{"formula": "wurtzite GaN", "sg": "P63mc", "case": "Li on Ga's site next to interstitial Be, charge +1, spin 1/2, about Cs symmetry, nucleus: Li with 4 N at 1.91 to 1.98 Å, 1 Be at 1.93 Å and 3 Ga at 2.28 to 2.40 Å, part of the defect, 1.93 Å from the atom with the most spin", "xc": "HSE06", "⁷Li Fermi contact coupling A_iso [MHz]": 18.1, "anisotropic ⁷Li hyperfine constant b (A∥ = a + 2b) [MHz]": 4.56, "⁷Li quadrupole coupling constant (QCC) [MHz]": -0.09, "Voronoi spin population of the atom [electrons]": 0.036, "PAW-sphere s spin population of the atom [electrons]": 0.002, "integrated p spin density inside the atomic PAW sphere [electrons]": 0.005}